First-principles data

| compound | space group | system | functional | remark | result |
|---|---|---|---|---|---|
| orthorhombic Mo₅Sc | Cmmm | - | revTPSS | - | density of states within about 0.2 eV of the Fermi energy 0.576 states/eV per atom |
| monoclinic HfIr₆Sc₄Ti | C2/m | +1% biaxial strain in the (100) plane, other dimensions held | r2SCAN+SOC | - | density of states within about 0.4 eV of the Fermi energy 0.445 states/eV per atom |
| tetragonal AsBiRh₂Ti₂ | P4̄m2 | - | PBEsol | - | calculated E_g (direct) 0.724 eV |
| hexagonal potassium metagallate (KGaO₂) | P6₃/mmc | - | r2SCAN | - | static dielectric constant 11 |
| Ni2SnO4 | Fd-3m | - | rigid-ion Morse (force field) | not the ground state | lowest zone-center optical phonon frequency (negative if imaginary) 140.4 1/cm |
| monoclinic K₃SSc₃Se₂Te₃ | Cm | -0.8% uniaxial strain along [100] | r2SCAN+SOC | - | ΔE vs. the undeformed cell 0.365 meV per atom; uniaxial stress (tension positive) -0.510 GPa |
| rhombohedral Ga₃In₂P₄Sb | R3m | -1.6% biaxial strain in the (0001) plane | PBEsol | - | calculated electronic band gap 0.0 eV |
| In6Si5 | R-3c | - | PBEsol | - | lowest zone-center optical phonon frequency (negative if imaginary) 41.07 1/cm |
| orthorhombic Ca₃F₂Ge | Cmcm | on the lattice of Ca3SnF2 | r2SCAN | - | average distance from each atom to its closest neighbor 2.471 angstrom; average distance from the Ge site to its 8 nearest neighbors 3.365 angstrom |
| ZrSn3O8 | Pmmm | - | PBEsol | - | lowest zone-center optical phonon frequency (negative if imaginary) 72.17 1/cm; average lattice thermal conductivity at 300 K 27.38 W/mK; direction-averaged lattice contribution to the thermal conductivity at 300 K with every element isotopically pure 28.33 W/mK |
| PbCl2 | P21/m | +0.5% biaxial strain in the (100) plane | r2SCAN | - | lowest zone-center optical phonon frequency (negative if imaginary) 38.55 1/cm |
| A15 AuNb₃ | - | - | HSE06 | - | density of states within about 0.2 eV of the Fermi energy 1.275 states/eV per atom |